r2SCAN meta-GGA run on hexagonal Ti3Cr3Ge2Si (space group P-62m, no. 189), (10-11) face finished: work function = 3.64 eV
r2SCAN meta-GGA run on tetragonal Mo3Mn (space group P4/mmm, no. 123), (101) face finished: work function = 4.26 eV
r2SCAN meta-GGA run on L10 FePt (space group P4/mmm, no. 123), (101) face finished: work function = 4.74 eV
r2SCAN+D4 run on Ti2V (space group P-3m1), (01-11) surface finished: work function = 4.13 eV
DFT (PBEsol) run on orthorhombic MoMn2C (space group Cmcm, no. 63), (023) face, spin-restricted finished: work function = 4.87 eV
r2SCAN meta-GGA run on hexagonal CrAs (space group P63/mmc, no. 194), (20-23) face finished: work function = 4.74 eV
r2SCAN meta-GGA run on cubic Co2Rh (space group Fd-3m, no. 227), (311) face finished: work function = 4.63 eV
DFT (PBEsol) run on cubic Re3Al (space group Pm-3n, no. 223), (100) face finished: work function = 3.99 eV
r2SCAN meta-GGA run on hexagonal WOs3 (space group P63/mmc, no. 194), (10-13) face finished: work function = 4.71 eV
r2SCAN meta-GGA run on monoclinic FePd (space group P21/m, no. 11), (010) face finished: work function = 4.54 eV
r2SCAN meta-GGA run on hexagonal Ti5MnSb3 (space group P63/mcm, no. 193), (10-10) face finished: work function = 4.15 eV
r2SCAN meta-GGA run on tetragonal SrLa5Ni2N6 (space group P4/mmm, no. 123), (110) face finished: work function = 2.11 eV
r2SCAN meta-GGA run on tetragonal TiNbMn4Sb2 (space group P4/mmm, no. 123), (103) face finished: work function = 3.78 eV
r2SCAN+rVV10 run on Tb2SI2 (space group R-3m), (0001) surface finished: work function = 3.67 eV
r2SCAN meta-GGA run on orthorhombic HfZn3 (space group Cmcm, no. 63), (041) face finished: work function = 4.59 eV
r2SCAN meta-GGA run on FeSi (space group P21/c), (100) surface finished: work function = 5.01 eV
r2SCAN meta-GGA run on marcasite-type CoTe2, (010) face finished: work function = 4.66 eV
r2SCAN meta-GGA run on tetragonal Sc4MnRuIn2 (space group P4/mmm, no. 123), (101) face finished: work function = 3.80 eV
r2SCAN meta-GGA run on BaNi2N2 (space group I4/mcm), (213) surface finished: work function = 3.28 eV
r2SCAN meta-GGA run on trigonal Co2NiGa3 (space group P-3m1, no. 164), (10-13) face finished: work function = 4.76 eV
r2SCAN meta-GGA run on Fe3As (space group P63/mmc), (21-30) surface finished: work function = 4.33 eV
r2SCAN meta-GGA run on tetragonal W3Si4 (space group I4/mmm, no. 139), (112) face finished: work function = 4.24 eV
r2SCAN meta-GGA run on orthorhombic Co2Be (space group Pnma, no. 62), (013) face finished: work function = 5.09 eV
r2SCAN meta-GGA run on tetragonal Fe2MnAl (space group I4/mmm, no. 139), (100) face finished: work function = 4.16 eV